First-principles data

According to r2SCAN with HSE06 band edges, Ag vacancy in 2H-AgCoO2 (P63/mmc) has a no. of unpaired e⁻ (charge 0) of 1 and a no. of unpaired e⁻ (charge -1) of 0.00.
At the r²SCAN level, the GdKNaNbO5 (001) surface (P4/nmm) (terminated by a half layer of K over O) shows a perpendicular relaxation of the outermost potassium atoms away from the slab's central plane of -0.37 Å.
According to r2SCAN with HSE06 band edges, a missing H atom in GeH3K (P21/m) (site multiplicity 2, Wyckoff letter e, coordinates 0.72 0.25 0.84) (remark: From another starting structure this defect rearranged the whole cell, so a lower form exists, its energies are upper limits, and its levels may be wrong) has a zero-phonon line for hole capture in charge state -1 of 2.20 eV, a relaxation energy for hole capture in charge state -1 of 0.48 eV, an average phonon energy for hole capture in charge state -1 of 53 meV, a lower limit of the Huang-Rhys parameter for hole capture at q = -1 of 9.1, a classical NMP hole-capture barrier (initial charge state -1) of 1.54 eV and a free-to-bound emission peak (radiative hole capture, initial q = -1) of 1.72 eV.
At the r2SCAN with HSE06 band edges level, substitutional Y on the Ca site in lime (CaO) (remark: further charges may be stable) shows a (+/0) thermodynamic transition level above the valence band edge of 5.27 eV and a donor ionization energy (+/0) of 0.04 eV.
At the HSE06 level, the Ga4NbO8 (20-1) surface (C2/m) (terminated by O over Ga, from the bulk band edges) shows an electron affinity (EA) of 4.93 eV.
According to DD-RSH-CAM, interstitial Ag in Ag3BiO3 (I41) (remark: further charges may be stable) has a (+/−) thermodynamic transition level above the valence band edge of 2.45 eV and a (+/−) thermodynamic transition level below the conduction band edge of 0.52 eV.
According to r²SCAN, the ErMn2Si2 (103) surface (I4/mmm) (terminated by Mn over Si) has a vacuum work function of 3.86 eV.
At the r²SCAN level, Ba5BiO15Po4 (C2/m) shows a V/N of 17.0 Å3/atom.
At the DD-RSH-CAM level, substitutional P on the Si site in monoclinic BaO5Si2 (at (0.07, 0.11, 0.77), Wyckoff 8f) shows a (+/−) thermodynamic transition level above the valence band edge of 7.13 eV and a (+/−) thermodynamic transition level below the conduction band edge of 1.99 eV.
At the DD-RSH-CAM level, As on the S site in Al5As3S3 (Pmm2) (2h site at (0.5, 0.34, 0.27)) shows an acceptor ionization energy (0/−) of 1.13 eV and a (0/−) thermodynamic transition level below the conduction band edge of 1.54 eV.
According to r²SCAN, the SrCu(OH)4·H2O (100) surface (P2/c) (terminated by a half layer of O over H and H, from the bulk band edges) has a valence band maximum below the vacuum level of 4.93 eV.
At the r²SCAN level, the GaO4P (001) surface (C2221) (terminated by a half layer of Ga over O) shows a computed band gap at the surface of 4.20 eV.
According to r²SCAN, the BaIn11Mg (010) surface (C2/m) (terminated by BaMgIn over 2 In) has a vacuum work function of 3.01 eV.
At the r2SCAN with HSE06 band edges level, Mo on the Y site in MoO12Y6 (R-3) (in the growth limit that most favours this defect) (remark: further charges may be stable) shows a defect formation energy of the +3 charge state for EF at the valence band edge of -6.95 eV.
At the DD-RSH-CAM level, a missing O atom in BGeLiO4 (I-4) (remark: further charges may be stable) shows a (2+/+) thermodynamic transition level above the valence band edge of 4.56 eV, a (2+/+) thermodynamic transition level below the conduction band edge of 4.71 eV, a (+/0) thermodynamic transition level above the valence band edge of 4.73 eV and a donor ionization energy (+/0) of 4.54 eV.
According to r2SCAN+rVV10, the Ba2Bi3 (001) surface (Immm) (terminated by Ba over 3 Bi) has a half the trace of the surface stress tensor (tensile positive) of 0.2 N/m.